According to PBEsol+DMFT, tetragonal NbPt2 [I4/mmm, #139] has a largest paramagnetic-state d-shell local moment at long times of 0.113 μB, a maximum instantaneous local moment of a d shell of 1.685 μB and a mass enhancement m*/m of 1.075.
At the DFT (PBEsol) level, orthorhombic BaNi3O4 [Cmmm, #65] shows an electronic DOS in a window of about ±0.2 eV centered on the Fermi energy of 0.641 states/eV per atom, a spin polarization around the Fermi energy of -52.90 % and a maximum local spin moment of 0.727 μB.
According to r2SCAN+rVV10, monoclinic Ga3BiSeTe5 [Cm, #8] has a calculated smallest direct gap of 0.365 eV.
At the PET-MAD-S 1.6 (machine-learned potential) level, CsRbGeBr3Cl [I4mm] shows a max. Γ phonon freq. (computed cell) of 157.4 cm-1.